Calculated properties

Q: What does ωB97M-V/SMD//B3LYP-D4 give for the second transition state in the aqueous cleavage of the Si-O bond of Si(OH)3-OCH3 (a cluster model of deposited SiO2) by H3PO4 (3 further explicit waters, etchant at 1 mol/L, associative path; at this point: H transfer)?
A: The Si-O Wiberg bond order (bond to the leaving group) is 0.57, the intrinsic atomic orbital charge on the central Si is 1.87 e and the intrinsic atomic orbital charge on the leaving O is -0.65 e.

Task: estimate the r²SCAN-D4/SMD//B3LYP-D4 result for attack of H2O2 on the oxidized tin nitride surface model Sn(OH)3-NHSn(OH)3 in water that cleaves Sn–N and leaves O–O intact (3 added explicit waters, c(etchant) = 1 mol/L, via initial addition of the new group to the metal) (remark: this method missed its lab check; includes the metal's uptake of water; the metal may hold too few waters; forms with a further bridge, which can be much lower, were left out).
Answer: Gibbs energy of the first transition state relative to the separated reactants (Sn-O forms and H transfer, 25 °C) -96.0 kJ/mol, Gibbs energy of the intermediate relative to the separated reactants (with the bond whole and a new group other than water on the metal, 25 °C) -118.8 kJ/mol, Gibbs energy of the second transition state relative to the separated reactants (Sn-N breaks and H transfer, 25 °C) -60.2 kJ/mol and Gibbs energy of the product complex relative to the separated reactants (25 °C) -135.2 kJ/mol

Q: What does r²SCAN+rVV10 give for an F atom (bonded to S, and to Hf of the surface) of intact adsorbed SF6 on bare monoclinic-phase HfO2 (001) substrate (surface coverage 0.95 nm⁻²) (remark: the surface is metastable, as it has a lower form)?
A: The bond length F-S is 1.64 Å, the bond length F-Hf (to the surface) is 2.47 Å and the height above the adsorbate-free surface's top heavy atom is 1.0 Å.

Q: What does binary-encounter-Bethe (BEB) theory on G0W0 levels//ωB97X-D3(BJ) give for gaseous Lu(OH)2 (name: dihydroxolutetium) (remark: not checked against measurements)?
A: The total electron-impact ionization cross section at 50 eV is 8.02 Å², the total electron-impact ionization cross section at 70 eV is 8.62 Å², the total electron-impact ionization cross section at 100 eV is 8.71 Å², the total electron-impact ionization cross section at 200 eV is 7.68 Å², the total electron-impact ionization cross section at 500 eV is 5.29 Å² and the total electron-impact ionization cross section at 1000 eV is 3.59 Å².

Task: estimate the r²SCAN on HSE06 geometries result for the F–Li complex (F_i–Li_Ga) in wurtzite GaN (charge -2, spin 1/2, about Cs symmetry, nucleus: N with 4 Ga at 1.93 to 1.98 Å, 2.84 Å from the atom with the most spin, mean of 2 alike) (remark: in a test radical the isotropic part was over 25% off the all-electron value).
Answer: isotropic ¹⁴N hyperfine coupling a 2.60 MHz and axial ¹⁴N hyperfine coupling b (A∥ = a + 2b) 1.24 MHz

Q: What does r²SCAN give for a Zn atom (bonded to 4 O; 2.43 Å from the defect) at interstitial H (charge -1; as a hydroxyl; nearest metals Zn at 2.2 Å, Zn at 2.4 Å, Zn at 2.4 Å, Zn at 2.4 Å and Zn at 2.8 Å) in amorphous gallium zinc oxide with an atomic Ga:Zn ratio of 1:5 (remark: not checked against measurements; a learned potential made the glass; it may ionize in a larger cell; metals trap two of the electrons, and in HSE06 such forms are almost never as stable as charge +1; includes a lasting rearrangement of the glass; without the cell's charged background, about 0.2 eV higher per unit of positive charge; with the core hole its sign may differ)?
A: The initial-state Zn 1s binding-energy shift (relative to its element's mean in the defect-free film) is -0.20 eV and the initial-state Zn 1s binding-energy shift (relative to the same atom without the defect) is 0.10 eV.

Task: estimate the rev-vdW-DF2 result for the atomic-F-covered Al/Cu-terminated η2-CuAl(001) surface (axes b < c < a) (surface cell area 1.23 nm²) (remark: the surface itself rearranges; at best metastable in rev-vdW-DF2; may be far too high, as forms that rebuild the surface were set aside).
Answer: work function (10.6 per nm²) 5.62 eV, mean Bader charge per adsorbate (10.6 per nm²) -0.90 e, work function (13.0 per nm²) 5.89 eV and mean Bader charge per adsorbate (13.0 per nm²) -0.89 e

Q: What does r²SCAN+rVV10 give for the etch step (*Ge)(*Si)Ge(OH)2 + H2O(g) → (*Ge)Ge(OH)3 + *SiH (H2O breaking the Ge-Si back bond; once the site has reacted with 1 H2O) on Si0.5Ge0.5(100)(2×1) with two H per dimer (one on each atom) (at the Ge initially bonded to O at 1.79 and 1.80 Å, Si at 2.40 Å and Ge at 2.44 Å, breaking its 2.40 Å bond, 1.22 nm² cell) (remark: not checked against measurements; one random arrangement of the alloy)?
A: The adsorption energy before reaction (negative if bound) is -0.52 eV and the reaction energy (from the separated reactants to the product) is -0.02 eV.

Q: What does r²SCAN give for a B atom occupying a Si lattice site (B_Si) in sinoite (Si2N2O) (charge +1, C1 symmetry, local vibrational mode: the 3rd highest of 3, in a phonon gap) (remark: its lab check passed, but had no case like this)?
A: The isotope shift of the harmonic wavenumber (¹⁰B in place of ¹¹B at the defect's B) is 3.0 cm-1 and the isotope shift of the harmonic wavenumber (¹⁵N in place of ¹⁴N at an N 1.58 Å from the defect's B) is -14.8 cm-1.

Task: estimate the TASK on r²SCAN+rVV10 geometries result for an MFM capacitor at V = 0 (film: Pca21 Hf0.5Zr0.5O2 (001), both electrodes: W (110)) (thickness 8 cation layers, ordered alloy, bcc-W strained to the film's in-plane lattice, single domain, abrupt interfaces, cubic fluorite as the polarization reference, top interface enriched by 1/2 N per outermost cation, polarization pointing up) (remark: not checked against measurements).
Answer: out-of-plane electric field in the film (negative if it opposes the polarization) 2.5 MV/cm

Q: What does r²SCAN on r²SCAN+rVV10 geometries give for a Sn atom (bonded to 4 Cl, and to Ir of the surface) of intact adsorbed SnCl4 on Ir(111), with a quarter layer of O in fcc hollows (2×2) (coverage 0.98 per nm²) (remark: at best metastable, as a reacted form is lower)?
A: The Bader charge of Sn (ground state) is 1.72 e, the Bader charge of Sn (with the core hole, counting its charge) is 1.73 e and the adsorbate's gain of Bader electrons with the core hole (which overstates the charge transfer) is 0.90.

Q: What does r²SCAN give for the H–C complex (H_i–C_As) in CuAu-I ordered InGaAs2 (space group No. 115) (In and Ga in alternate (001) planes (the real alloy is mostly random), charge 0, Cs symmetry, local vibrational mode: the 4th highest of 6) (remark: the structure may be metastable in r2SCAN)?
A: The harmonic wavenumber is 573 cm-1, the harmonic wavenumber (D in place of the defect's H) is 511 cm-1 and the harmonic wavenumber (¹³C in place of ¹²C at the defect's C) is 555 cm-1.